SnSi2N4 (space group Cc), C substituting for N (site 2 of 4), 1 in 16 by DFT-r2SCAN → substitution energy E_sub 2.8 eV
cubic ordered FeGa0.5Al0.5 (space group Pm-3m), gallium-site germanium (site 1 of 2), sublattice concentration 1/8 by DFT-r2SCAN (remark: doubtful) → average of the 8 shortest interatomic distances from the doping site 2.498 Å
ε-Fe2N, nitrogen-site carbon (site 1 of 2), sublattice concentration 1/9 by DFT-r2SCAN → N(E) within ~0.4 eV of EF 0.601 states/eV per atom, spin polarization around the Fermi energy -7.58 %, net spin magnetization integrated over the cell 53.89 Bohr magnetons, maximum spin magnetic moment on a single atom 3.083 Bohr magnetons
orthorhombic Sn2CdPd3Gd3 (space group Amm2) by DFT-r2SCAN → magnetization M 2.5 μB per atom
monoclinic YHOS (space group P21/m) by DFT-PBEsol → computed largest energy gap near the Fermi level 2.531 eV, computed HOMO-LUMO energy gap ΔEHL 2.531 eV
orthorhombic Mo3W4Ta (space group Pmmm), neutral vacancy on the tungsten sublattice (next to 4 Mo and 4 Ta), 32 atoms per supercell, pure elements as reference by DFT-r2SCAN → ΔEf 3.4 eV
monoclinic Ge2ZrF8 (space group C2/m), sheet, 1 monolayer by vdW-DF2 → effective mass of electrons 1.61 m₀
Y2NCl3 (space group Pbcn), neutral Cl vacancy (3-fold site), 24-atom cell by r²SCAN+rVV10 → net spin magnetization integrated over the cell 1 Bohr magnetons, maximum spin magnetic moment on a single atom 0.074 Bohr magnetons